Computed values

Q: What does PET-MAD-S 1.6 (machine-learned potential) give for tetragonal CdPb4Se5 (space group I-4m2)?
A: The cell volume per atom is 37.1 Å^3/atom.

Task: estimate the DFT-LDA result for cubic ordered Mg0.75Zn0.25O (space group Pm-3m) (+1.6% isotropic strain within the (001) plane).
Answer: calculated VBM–CBM gap 1.95 eV

Q: What does DFT (PBEsol) give for rhombohedral octalithium plumbate (space group R-3) ((11-20) plane strained biaxially by -3%, remaining dimensions unchanged)?
A: The total energy per atom referenced to zero strain is 13.03 meV per atom and the average in-plane stress (tensile positive) is -7.313 GPa.

Q: What does DFT-LDA give for rock-salt niobium carbide (remark: without LO-TO splitting)?
A: The top zone-centre optical mode is 548 1/cm.
As measured, NbC (Fm-3m) has a zone-centre TO phonon of 17 THz (zone-centre optical mode, TO and LO not distinguished).

Task: estimate the SCAN result for trigonal Al2Ga3N6Sc (space group P31m) (-0.5% isotropic strain within the (0001) plane).
Answer: calculated VBM–CBM gap 3.27 eV

Task: estimate the DFT (PBEsol) result for trigonal ordered In0.5Ga0.5P (space group P3m1).
Answer: cell volume per atom 22.6 Å^3/atom

Task: estimate the GLLB-SC result for rhombohedral GaO3Sc (space group R32) (16 GPa).
Answer: calculated VBM–CBM gap 7.01 eV

Task: estimate the DFT (PBE) result for monoclinic GeSi3Ti2V2 (space group Pm) (ε_[100] = +2.4%, uniaxial).
Answer: density of states within about 0.2 eV of the Fermi energy 0.713 states/eV per atom, total energy per atom referenced to zero strain 5.932 meV per atom and uniaxial stress (tension positive) 5.440 GPa

Q: What does DFT (PBEsol) give for orthorhombic HfO8Sn3 (space group Pmmm)?
A: The unit-cell parameter a is 3.546 Å, the unit-cell edge length b is 5.070 Å, the cell length c is 7.251 Å, the mass density is 8.441 g cm⁻³ and the ⟨dNN⟩ is 2.182 Å.

Task: estimate the rev-vdW-DF2 result for a 2D form of PdPtS4.
Answer: calculated VBM–CBM gap 1.17 eV

Task: estimate the DFT (PBE) result for orthorhombic HfO2S2Ti (space group Cmmm) (8 GPa).
Answer: cell volume per atom 14.8 Å^3/atom

Q: What does DFT-LDA give for PbSi2S (space group Cm)?
A: The lowest Γ-point phonon frequency excluding acoustic modes (imaginary reported as negative) is 29.58 1/cm.